* Zn4SeS3 (P-43m), Si on S's site, an ordered alloy: DD-RSH-CAM shortest Si–Zn separation, defect charge 0 2.45 Å, Si displacement from the ideal lattice site, charge state 0 0.00 Å, shortest Si–Zn separation, defect charge -1 2.36 Å, Si displacement from the ideal lattice site, charge state -1 0.02 Å, shortest Si–Zn separation, defect charge -2 2.30 Å, Si displacement from the ideal lattice site, charge state -2 0.02 Å